First-principles data

C1 Hf1 O1 Zr1 [R3m]
functional: SevenNet-0 (machine-learned potential)
C44: 3.34 GPa
Poisson's ratio (Voigt–Reuss–Hill average): 0.411
longitudinal wave velocity of the polycrystalline aggregate: 4.958 km/s
aggregate shear-wave velocity VS: 1.929 km/s
θD from elastic constants: 279.5 K

PtAu2Al [I-4m2]
functional: EAM (force field)
remark: doubtful: the cell is unstable against strain in DFT
C44: 44.60 GPa
Poisson's ratio (Voigt–Reuss–Hill average): 0.406
longitudinal wave velocity of the polycrystalline aggregate: 3.666 km/s
aggregate shear-wave velocity VS: 1.461 km/s
θD from elastic constants: 195.3 K

Al2 Ga1 In2 Sb5 [I-4m2]
functional: PET-MAD-S 1.6 (machine-learned potential)
C44: 31.33 GPa
Poisson's ratio (Voigt–Reuss–Hill average): 0.282
Vickers hardness HV from an empirical formula: 3.577 GPa
longitudinal wave velocity of the polycrystalline aggregate: 3.922 km/s
aggregate shear-wave velocity VS: 2.161 km/s
θD from elastic constants: 227.1 K

Bi1 Ca1 Cl1 Mg1 [R-3m]
functional: PET-MAD-S 1.6+D3(BJ) (machine-learned potential)
C44: 27.94 GPa
Poisson's ratio (Voigt–Reuss–Hill average): 0.281

As3 Ge1 Hf2 [P-4m2]
functional: SevenNet-0 (machine-learned potential)
C44: 13.92 GPa
Poisson's ratio (Voigt–Reuss–Hill average): 0.390
longitudinal wave velocity of the polycrystalline aggregate: 4.059 km/s
aggregate shear-wave velocity VS: 1.726 km/s
θD from elastic constants: 217.8 K

Cu1 Hg2 In1 Se4 [I-42m]
functional: PET-OMat-S (machine-learned potential)
C44: 25.48 GPa
Poisson's ratio (Voigt–Reuss–Hill average): 0.334
longitudinal wave velocity of the polycrystalline aggregate: 3.238 km/s
aggregate shear-wave velocity VS: 1.617 km/s
θD from elastic constants: 178.0 K

Al1 Co1 Ir1 Ti1 [F-43m]
functional: DFT-HSE06
C44: 143.8 GPa
largest atomic spin magnetic moment: 1.610 μB
Poisson's ratio (Voigt–Reuss–Hill average): 0.263
longitudinal wave velocity of the polycrystalline aggregate: 5.917 km/s
aggregate shear-wave velocity VS: 3.354 km/s
θD from elastic constants: 465.8 K

B1 Cu4 P1 [P4/mmm]
functional: SevenNet-l3i5 (machine-learned potential)
C44: 50.17 GPa
Poisson's ratio (Voigt–Reuss–Hill average): 0.356
longitudinal wave velocity of the polycrystalline aggregate: 5.641 km/s
aggregate shear-wave velocity VS: 2.667 km/s
θD from elastic constants: 391.4 K

C2 S2 Sc3 Y1 [P3m1]
functional: SevenNet-0 (machine-learned potential)
C44: 72.25 GPa
Poisson's ratio (Voigt–Reuss–Hill average): 0.239
longitudinal wave velocity of the polycrystalline aggregate: 7.237 km/s
aggregate shear-wave velocity VS: 4.236 km/s
θD from elastic constants: 551.8 K

Co2 Fe1 Ga1 [P4/mmm]
functional: PET-OMat-S (machine-learned potential)
C44: 123.7 GPa
Poisson's ratio (Voigt–Reuss–Hill average): 0.301
longitudinal wave velocity of the polycrystalline aggregate: 5.780 km/s
aggregate shear-wave velocity VS: 3.084 km/s
θD from elastic constants: 451.2 K

ZrCuAl5 [P4/mmm]
functional: PET-OMAD-S (machine-learned potential)
C44: 45.30 GPa
Poisson's ratio (Voigt–Reuss–Hill average): 0.296
longitudinal wave velocity of the polycrystalline aggregate: 6.122 km/s
aggregate shear-wave velocity VS: 3.292 km/s
θD from elastic constants: 430.7 K

Au2 In1 [I4/mcm]
functional: SevenNet-0 (machine-learned potential)
C44: 10.14 GPa
Poisson's ratio (Voigt–Reuss–Hill average): 0.421
longitudinal wave velocity of the polycrystalline aggregate: 2.753 km/s
aggregate shear-wave velocity VS: 1.018 km/s
θD from elastic constants: 123.2 K

Ge2SnS2Te [P3m1]
functional: PET-MAD-S 1.6 (machine-learned potential)
C44: 28.65 GPa
Poisson's ratio (Voigt–Reuss–Hill average): 0.225
longitudinal wave velocity of the polycrystalline aggregate: 3.270 km/s
aggregate shear-wave velocity VS: 1.947 km/s
θD from elastic constants: 218.8 K

RbN3 [P4/mmm]
functional: SevenNet-l3i5+D3(BJ) (machine-learned potential)
C44: 2.87 GPa
Poisson's ratio (Voigt–Reuss–Hill average): 0.357

Cd1 Hg3 S1 Te3 [R3m]
functional: DFT (LDA)
C44: 10.69 GPa
Poisson's ratio (Voigt–Reuss–Hill average): 0.377
longitudinal wave velocity of the polycrystalline aggregate: 2.989 km/s
aggregate shear-wave velocity VS: 1.327 km/s
θD from elastic constants: 141.4 K

Co1 Ni3 [I4/mmm]
functional: PET-OMat-S (machine-learned potential)
C44: 134.9 GPa
Poisson's ratio (Voigt–Reuss–Hill average): 0.284
longitudinal wave velocity of the polycrystalline aggregate: 5.955 km/s
aggregate shear-wave velocity VS: 3.271 km/s
θD from elastic constants: 491.4 K

Cr1 Zr5 [P4/mmm]
functional: PET-OMat-S (machine-learned potential)
C44: 11.86 GPa
Poisson's ratio (Voigt–Reuss–Hill average): 0.406
longitudinal wave velocity of the polycrystalline aggregate: 4.107 km/s
aggregate shear-wave velocity VS: 1.637 km/s
θD from elastic constants: 199.4 K

Ti4C2SbTe [P-6m2]
functional: DFT-PBEsol
C44: 109.3 GPa
Poisson's ratio (Voigt–Reuss–Hill average): 0.276
longitudinal wave velocity of the polycrystalline aggregate: 6.250 km/s
aggregate shear-wave velocity VS: 3.474 km/s
θD from elastic constants: 471.2 K

Co2 Ge2 Ni1 [P3m1]
functional: PET-OMat-S (machine-learned potential)
C44: 49.16 GPa
Poisson's ratio (Voigt–Reuss–Hill average): 0.339
longitudinal wave velocity of the polycrystalline aggregate: 5.473 km/s
aggregate shear-wave velocity VS: 2.701 km/s
θD from elastic constants: 384.0 K

Mo1 Si2 Ta2 [P4/mbm]
functional: PET-OMAD-S (machine-learned potential)
C44: 135.4 GPa
Poisson's ratio (Voigt–Reuss–Hill average): 0.272
longitudinal wave velocity of the polycrystalline aggregate: 5.666 km/s
aggregate shear-wave velocity VS: 3.169 km/s
θD from elastic constants: 425.9 K

Br6 V1 Zr1 [P-31m]
functional: rVV10
C44: 3.96 GPa
ω_max(Γ) of the simulation cell: 256.8 cm-1
largest atomic spin magnetic moment: 2.384 μB
Poisson's ratio (Voigt–Reuss–Hill average): 0.287

Ag1 Cs4 O2 Rb1 Te1 [P4/mmm]
functional: MACE-MPA-0 (machine-learned potential)
C44: 5.83 GPa
ω_max(Γ) of the simulation cell: 474.4 cm-1
energy relative to the composition-weighted average of Cs5AgO2Te and Rb5AgO2Te in their P4/mmm forms: 11.91 meV/atom
Poisson's ratio (Voigt–Reuss–Hill average): 0.318
longitudinal wave velocity of the polycrystalline aggregate: 2.668 km/s
aggregate shear-wave velocity VS: 1.379 km/s

Ag3 Y2 Zr1 [P-3m1]
functional: PET-OMat-S (machine-learned potential)
C44: 15.34 GPa
Poisson's ratio (Voigt–Reuss–Hill average): 0.377
longitudinal wave velocity of the polycrystalline aggregate: 3.682 km/s
aggregate shear-wave velocity VS: 1.635 km/s
θD from elastic constants: 193.5 K

MgCd3HgSe5 [R3m]
functional: PET-OMat-S+D3(BJ) (machine-learned potential)
C44: 12.36 GPa
Poisson's ratio (Voigt–Reuss–Hill average): 0.368
longitudinal wave velocity of the polycrystalline aggregate: 3.472 km/s
aggregate shear-wave velocity VS: 1.586 km/s
θD from elastic constants: 174.7 K